DFT results

At the r2SCAN level, V8Ga2PbSi [I4/mmm] shows a near-Fermi-level density of states (DOS, window half-width ≈ 0.4 eV) of 0.700 states/eV per atom and an energy relative to the composition-weighted average of V4GaPb and V4GaSi in their P4/mmm forms of 47.23 meV/atom.
According to r2SCAN, YNiAl5 [P4/mmm, #123] has a near-Fermi-level density of states (DOS, window half-width ≈ 0.4 eV) of 0.304 states/eV per atom.
According to r2SCAN+SOC, Y-site Hf (next to 3 S, 1 Se and 2 Si) in Y4SiSeS2 [P2/m, #10] (1 in 16) has a near-Fermi-level density of states (DOS, window half-width ≈ 0.4 eV) of 0.333 states/eV per atom.
According to rev-vdW-DF2, B-site C in BaPt4B4 [I4/m, #87] (1 in 12) has a near-Fermi-level density of states (DOS, window half-width ≈ 0.4 eV) of 0.247 states/eV per atom.
At the PBEsol level, a neutral Au-on-Pd antisite in CrPdAu2 [P4/mmm] (32-atom cell) shows a near-Fermi-level density of states (DOS, window half-width ≈ 0.4 eV) of 0.641 states/eV per atom, a spin polarisation in the vicinity of the Fermi level of 78.02 %, a cell spin magnetic moment of 33.58 μ_B and a highest spin magnetic moment among all atomic sites of 3.619 μ_B.
At the r2SCAN level, MAX-phase V2GaC shows a near-Fermi-level density of states (DOS, window half-width ≈ 0.4 eV) of 0.560 states/eV per atom.
At the MS-PBEl level, Mn5Si3-type Zr5Si3 [P63/mcm] shows a near-Fermi-level density of states (DOS, window half-width ≈ 0.4 eV) of 0.493 states/eV per atom.
According to LAK, BaSrTiMnSe6 [P3m1] has a near-Fermi-level density of states (DOS, window half-width ≈ 0.4 eV) of 0.264 states/eV per atom, a spin polarisation in the vicinity of the Fermi level of 45.65 % and a highest spin magnetic moment among all atomic sites of 3.440 μ_B.
At the r2SCAN+D3(BJ)-ATM level, Hf2GaBi3 [P-4m2, #115] shows a near-Fermi-level density of states (DOS, window half-width ≈ 0.4 eV) of 0.402 states/eV per atom.
According to HSE06, B substituting for C (site 2 of 5) in TiSi3TaC5 [P3m1] (1 in 20) has a near-Fermi-level density of states (DOS, window half-width ≈ 0.4 eV) of 0.147 states/eV per atom.
At the HISS level, Ti10Sn7 [P-31m, #162] shows a near-Fermi-level density of states (DOS, window half-width ≈ 0.4 eV) of 0.573 states/eV per atom.
According to HSE06, a neutral Ga vacancy defect in Mg3Pt2PdGa3 [P31m, #157] (27-atom cell) has a near-Fermi-level density of states (DOS, window half-width ≈ 0.4 eV) of 0.285 states/eV per atom.
At the r2SCAN-L level, B substituting for Si (site 1 of 2) in Ta2MoSi2C5 [P3m1] (1 in 8) shows a near-Fermi-level density of states (DOS, window half-width ≈ 0.4 eV) of 0.431 states/eV per atom.
At the r2SCAN level, U2Sb2BiAs [P-4m2, #115] (remark: doubtful: the cells may be in different spin or electronic states, so their differences needn't come from the stated change) shows a near-Fermi-level density of states (DOS, window half-width ≈ 0.4 eV) of 0.906 states/eV per atom, a spin polarisation in the vicinity of the Fermi level of 57.18 % and a highest spin magnetic moment among all atomic sites of 2.072 μ_B.
At the HSE06 level, Hf substituting for V in VRh3 [Pm-3m] (1 in 8) shows a near-Fermi-level density of states (DOS, window half-width ≈ 0.4 eV) of 0.426 states/eV per atom.
According to GAM, a neutral Ca vacancy defect (next to 1 Ga and 7 Zn) in Ca6Zn5Ga [Cmmm, #65] (36-atom cell) has a near-Fermi-level density of states (DOS, window half-width ≈ 0.4 eV) of 0.642 states/eV per atom.
At the r2SCAN level, NbWMo6 [P4/mmm, #123] shows a near-Fermi-level density of states (DOS, window half-width ≈ 0.4 eV) of 0.478 states/eV per atom.
At the PBEsol level, Mn substituting for Ti in TiNi2Al3 [P4/mmm] (1 in 4) shows a near-Fermi-level density of states (DOS, window half-width ≈ 0.4 eV) of 0.552 states/eV per atom, a spin polarisation in the vicinity of the Fermi level of 2.08 %, a cell spin magnetic moment of 2.354 μ_B and a highest spin magnetic moment among all atomic sites of 2.637 μ_B.
According to rVV10, a neutral Te vacancy defect (site 3 of 6) in TiMo3Se2Te6 [P3m1, #156] (36-atom cell) has a near-Fermi-level density of states (DOS, window half-width ≈ 0.4 eV) of 0.436 states/eV per atom.
At the mBEEF level, Ge substituting for Al (site 1 of 2) in TiPd4Al3 [R-3m] (1 in 12) shows a near-Fermi-level density of states (DOS, window half-width ≈ 0.4 eV) of 0.469 states/eV per atom.
According to r2SCAN, Zr-site Hf (site 1 of 2) in Zr3Ir2NiZnAl2 [Cm, #8] (1 in 9) has a near-Fermi-level density of states (DOS, window half-width ≈ 0.4 eV) of 0.541 states/eV per atom.
At the PBEsol level, Ir3Ni4 [I4/mmm, #139] (remark: doubtful: the average over energy may be far from the value at the Fermi level itself, and can even change the other way) shows a near-Fermi-level density of states (DOS, window half-width ≈ 0.4 eV) of 1.537 states/eV per atom.
At the r2SCAN level, Pd2CuSn [P4/mmm, #123] shows a near-Fermi-level density of states (DOS, window half-width ≈ 0.4 eV) of 0.458 states/eV per atom.
According to HSE12s, a neutral Y-on-Zr antisite in YZr2Cu9 [R-3m] (36-atom cell) has a near-Fermi-level density of states (DOS, window half-width ≈ 0.4 eV) of 0.558 states/eV per atom.
At the r2SCAN+D4+SOC level, Zn-site Ag in Au3Zn [P-6m2, #187] (1 in 9) (remark: doubtful) shows a near-Fermi-level density of states (DOS, window half-width ≈ 0.4 eV) of 0.383 states/eV per atom.
According to AM05, 211 MAX phase Ti2AlC has a near-Fermi-level density of states (DOS, window half-width ≈ 0.4 eV) of 0.393 states/eV per atom.
According to SG4, Cr-site Fe in CrN [I4/m, #87] (1 in 12) has a near-Fermi-level density of states (DOS, window half-width ≈ 0.4 eV) of 0.701 states/eV per atom.
At the HSE06 level, Nb2WSi3C6 [P3m1] shows a near-Fermi-level density of states (DOS, window half-width ≈ 0.4 eV) of 0.209 states/eV per atom.
According to LDA, Rh substituting for Sn (6-fold site) in Pt2Sn3 [P63/mmc] (16.7% Rh) has a near-Fermi-level density of states (DOS, window half-width ≈ 0.4 eV) of 0.509 states/eV per atom.
According to HSE06, a neutral Ir vacancy defect (site 2 of 2) in Y2Ir4RhB4 [Fmmm, #69] (33-atom cell) has a near-Fermi-level density of states (DOS, window half-width ≈ 0.4 eV) of 0.181 states/eV per atom.
At the r2SCAN+SOC level, Ti4GaN2 [Cmcm] shows a near-Fermi-level density of states (DOS, window half-width ≈ 0.4 eV) of 0.451 states/eV per atom.
According to HSE12+SOC, Pt3ZnPb2 [Cmcm, #63] has a near-Fermi-level density of states (DOS, window half-width ≈ 0.4 eV) of 0.284 states/eV per atom.